| crystal | space group | case | theory | remark | result | expt. |
|---|---|---|---|---|---|---|
| GeSi4C | Cm | B substituting for C, 1 in 6 | PBE | - | substitutional energy -0.59 eV | - |
| Cd4ZnS3Se2 | R3m, rhombohedral | - | MACE-MPA-0 (machine-learned potential) | - | c44 12.44 GPa; isotropic Poisson ratio (VRH) 0.358 | - |
| fcc tin (1 1 1) surface | - | 13.7 Å film | PBEsol | - | surface energy 0.38 J/m² | Sn (phase not stated): mean surface energy = 0.685 J/m² (at high temperature, zero creep) |
| NaCrSe2 | R-3m | (11-20) surface, 7.3 Å film | MACE-MPA-0 (machine-learned potential) | - | surface energy 0.56 J/m² | - |
| rutile VO2 | P42/mnm | (100) surface, 4.6 Å film | LDA | doubtful | work function Φ 5.70 eV | VO2 (P21/c): work function = 4.81 eV |
| Mg2Zn2SnSiO8 | Imm2, orthorhombic | - | HSE06 | doubtful: it includes the strain energy of another functional's geometry | excess enthalpy over a mechanical mixture of F-43m Mg4SnSiO8 and F-43m Zn4SnSiO8 -2.968 meV per atom | - |
| Ni2Cu2Al3 | C2/m, monoclinic | - | MACE-MPA-0 (machine-learned potential) | - | K_0 134 GPa | - |
| β-Si3N4 | P63/m | (0001) surface, 4.4 Å film | PBEsol | - | ionization potential (IP) 5.89 eV | - |
| rutile hafnia (1 0 0) surface | - | 9.6 Å film | PBEsol | - | calculated E_g^dir 4.245 eV | bulk HfO2 (phase not stated): smallest direct gap = 5.9 eV |
| Sb3In2GaSe6Te3 | - | two-dimensional (2D) nanosheet | HSE06 | doubtful: it includes the strain energy of another functional's geometry | mixing energy relative to isostructural SbGaSe2Te and SbInSe2Te sheets -2.106 meV per atom | - |
| YScInN3 | Amm2 | - | PBE | - | ΔH_f -1.02 eV per atom | - |
| Ti3CN2 | C2/m, monoclinic | manganese-for-titanium substitution (site 1 of 2), 1 in 15 | PBEsol | - | substitutional energy 3.30 eV | - |
| La4Pt4BiSb3 | P-43m, cubic | - | MACE-MPA-0+D3(BJ) (machine-learned potential) | - | ΔH_f -1.12 eV per atom | - |
| Zn10S6TeSe3 | P1, triclinic | - | r²SCAN | - | electron band mass 0.17 m₀ | - |
| TaWSi4 (0 1 0) surface | Cmmm, orthorhombic | 4.0 Å film | r²SCAN | - | electronic DOS in a window of about ±0.2 eV centered on the Fermi energy 0.974 states/eV per atom | - |
| tolbachite (cupric chloride) | - | two-dimensional (2D) nanosheet, 1 layer | PBE+D3(BJ) | - | ΔH_f -0.51 eV per atom | - |
| platinum ditelluride | P-3m1, trigonal | - | PBE | - | electronic DOS in a window of about ±0.2 eV centered on the Fermi energy 0.421 states/eV per atom | - |
| CuPt-ordered GaAlAs2 | - | germanium-for-arsenic substitution (next to 1 Al and 3 Ga), 1 in 14 | PBEsol | - | calculated largest gap near E_F 0.824 eV; calculated occupied-unoccupied gap 0.000 eV | - |
| ScAl5N6 | C2/m, monoclinic | carbon-for-nitrogen substitution (site 2 of 2), 1 in 18 | HSEsol | doubtful | total spin magnetic moment of the cell 0.998 μB | - |
| InGaSb2 | Cm, monoclinic | zinc-for-gallium substitution (6-fold site), 1 in 8 | PET-MAD-S 1.6 (machine-learned potential) | - | substitutional energy 0.13 eV | - |
| B1 strontium sulphide (1 1 0) surface | - | 12.8 Å film | RPBE | doubtful: it includes the strain energy of another functional's geometry | surface energy 0.72 J/m² | - |
| aluminum arsenide | - | - | PET-OMat-S+D3(BJ) (machine-learned potential) | - | arithmetic mean of the Voigt and Reuss shear moduli 39.60 GPa; E_VRH 100.6 GPa; c11 108.4 GPa; c12 55.41 GPa; c44 51.86 GPa; isotropic Poisson ratio (VRH) 0.271 | shear modulus = 44 GPa, Young's modulus = 116 GPa, C11 = 119.9 GPa (zincblende), C12 = 57 GPa, C44 = 59.9 GPa (zinc blende, 77 K), Poisson's ratio = 0.27 |
| xenotime yttrium orthophosphate | I4_1/amd, tetragonal | fluorine-for-oxygen substitution, 1 in 24 | PBEsol | doubtful | calculated largest gap near E_F 2.220 eV | undoped YPO4 (I41/amd): band gap = 8.1 eV |
| Ti2SSe3 | P3m1, trigonal | iodine-for-selenium substitution (site 2 of 3), 1 in 12 | PBE+D3(BJ) | - | substitutional energy 0.06 eV | - |
| ditantalum nitride (1 1 0) surface | I4_1/amd, tetragonal | 7.7 Å film | LDA | - | electronic DOS in a window of about ±0.2 eV centered on the Fermi energy 0.742 states/eV per atom | - |
| GeBi2S2Te2 | - | bromine-for-sulfur substitution (6-fold site) in a sheet, 1 in 8 | PBEsol | doubtful | work function Φ 4.82 eV | - |
| Ca2AsCl | P3m1, trigonal | copper-for-calcium substitution (6-fold site), under +1.5% of biaxial strain in the (0001) plane (on the ordered crystal's own axes), 1 in 18 | PBEsol | - | largest local spin magnetic moment μ_spin 0.152 μB | - |
| CuSnO2 | P4mm, tetragonal | - | PBE+D3(BJ) | - | lattice parameter a 3.847 angstrom; unit-cell edge length c 4.133 angstrom; theoretical density 5.816 g/cm³; average distance from each atom to its closest neighbor 2.032 angstrom; mean layer spacing 4.133 angstrom | - |
| LiAgFeNi3O8 | R3m, rhombohedral | - | MACE-MPA-0 (machine-learned potential) | - | V/N 10.8 Å3/atom | - |
| GeSiO4 | Cmmm, orthorhombic | gallium-for-germanium substitution, under +1.6% of biaxial strain in the (001) plane ({001} on the underlying tetragonal axes), 1 in 4 | PBE | - | lattice parameter a 6.224 angstrom; lattice parameter b 6.301 angstrom; unit-cell edge length c 2.792 angstrom; ⟨d_NN⟩ (dopant site, 6-fold coordination) 1.965 angstrom; change in average atomic volume 0.537 % | - |
| LaSO | Cmce, orthorhombic | - | PBEsol | - | ΔH_f -2.73 eV per atom | - |
| NbRu3Al2 (0 1 0) surface | Cmmm, orthorhombic | 12.7 Å film | PBE | - | work function Φ 4.72 eV | - |